DFT results

Crystal, Symmetry, System, Functional, Remark, Result
aqueous-phase reaction between HF and SiF3(OB(OH)2) producing SiF4 and B(OH)3, -, "purely implicit solvation in pure water, undissociated molecules at 1 M", PBE0-D3(BJ)/SMD//B3LYP-D4, "ωB97M-V favors borates' fluorination far too much, to judge by measurements; the continuum hydrates HF too weakly", Gibbs energy of reaction at 25 °C -26.2 kJ/mol
surface reaction NH3_ads → NH2_ads + H_ads on Rh(111) with 6.0 × 10¹⁴ cm⁻² of preadsorbed NH, -, A = 1.01 nm², RPBE//rev-vdW-DF2, -, "activation barrier from the adsorbed reactant 1.29 eV; reverse activation barrier from the separately adsorbed products 0.91 eV; energy of the transition state relative to the gas-phase reactant 1.24 eV; energy of the transition state less that on the clean surface, both relative to the gas 0.31 eV"
clean (111)-oriented platinum surface, -, "one impact of a neutral 6.8 eV Xe atom, incidence angle 45° from the surface normal, impact parameters 0.44 and 1.89 Å to two top-layer Pt atoms, slab at 0 K, depth measured from the topmost host atom, positive inward", r²SCAN molecular dynamics, "one trajectory, not a mean", kinetic energy of the slab (at 348.7 fs) 1.54 eV
amorphous In-Ga-O with In:Ga = 1:2, -, "O atom (bonded to 2 In and 2 Ga; 2.61 Å from the defect) at interstitial H (charge -1; as H on metal; nearest metals Ga at 1.8 Å, In at 1.9 Å, In at 2.7 Å, Ga at 2.9 Å and Ga at 3.4 Å)", r²SCAN, "not checked against measurements; a learned potential made the glass; usually not the lowest form at this charge; without the cell's charged background, about 0.2 eV higher per unit of positive charge; with the core hole its sign may differ", initial-state O 1s binding-energy shift (relative to its element's mean in the defect-free film) 0.11 eV; initial-state O 1s binding-energy shift (relative to the same atom without the defect) -0.09 eV
a-InGaZnO4 at a low density of 5.53 g/cm³, -, "O atom (bonded to 1 In, 1 Ga and 2 Zn; 3.13 Å from the defect) at an O vacancy (charge +2; the missing O was bonded to 3 In and 1 Zn; nearest metals In at 2.2 Å, In at 2.4 Å, In at 2.8 Å, In at 3.3 Å and Zn at 3.5 Å)", r²SCAN, "not checked against measurements; a learned potential made the glass; includes a lasting rearrangement of the glass; without the cell's charged background, about 0.2 eV higher per unit of positive charge; with the core hole its sign may differ", initial-state O 1s binding-energy shift (relative to its element's mean in the defect-free film) -0.14 eV; initial-state O 1s binding-energy shift (relative to the same atom without the defect) -0.14 eV
bilayer of α-In2Se3-type In2S3 (fourfold side down) on α-In2Se3-type In2S3 (fourfold side up) in AcBbA AcCbA stacking, -, "stacking notation starts at the bottom, capitals mark anions", DFT-LDA, "not checked against measurements; a layer's own planes slip at some shifts, so it may keep its form only by symmetry", energy relative to AcBbA BaAcB stacking 75.86 meV per unit cell; interlayer spacing between the facing atomic planes 3.675 Å
gas-phase dissociation MoO2Cl2(py) → MoO2Cl2 + pyridine, -, py: pyridine, PBE0-D3(BJ)//ωB97X-D3(BJ), not checked against measurements, bond dissociation energy at 0 K 0.79 eV
W, Im-3m, "titanium replacing tungsten at the pure edge (1/2)⟨111⟩ dislocation, dislocation with b = 1/2⟨111⟩ lying along ⟨112⟩ in the (110) slip plane, defect–image distance 7.7 Å along the line", GGA-PBEsol, the same calculation in r2SCAN missed its lab check, binding energy to the dislocation (positive if they attract) 0.21 eV
"TiN (100), bare", -, "RuO4 adsorbed on a full inhibitor layer of 3-hexyne (bound by hexyne → C6H9* + ½ H2; 2.8 per nm²), supercell area of 1.78 nm²", optB88-vdW//r²SCAN+rVV10, not checked against measurements; its electronic state is in doubt, molecular adsorption energy (negative if bound) -4.10 eV
CHNH(a) → CH(a) + NH(a) at the Al-terminated Al3Ta(110) surface, -, -, rev-vdW-DF2, -, C-N distance in the transition state (breaking bond) 2.00 Å; magnitude of the transition state's imaginary frequency (rigid slab) 430 cm-1; net Bader charge on the adsorbate in the transition state -2.34 e; zero-point correction to the forward barrier -0.11 eV
reaction Al(CH3)2(Cp)* → Al(CH3)2* + (Cp)* on Al/Co-terminated CoAl(110), -, -, RPBE//rev-vdW-DF2, this method puts whole depositions too far uphill, reaction energy (each species adsorbed separately) -0.97 eV
"methylated amorphous SiO2 (a model of SiOCH), with 2.8 Si-CH3 and 1.4 OH per nm²", -, "reaction O-H* + Ru(EtCp)2 → O-Ru(EtCp)* + EtCpH (Ru(EtCp)2 = bis(ethylcyclopentadienyl)ruthenium) at a full inhibitor layer of benzoic acid (bound by PhCOOH + OH* → C7H5O2* + H2O; 0.7 per nm²), 1.45 nm² cell", r²SCAN+rVV10, not checked against measurements; one patch of a glass that a learned potential made; the separated products may be too high; the slab may have a lower form, reaction energy (from the separated reactants to the separated products) 2.42 eV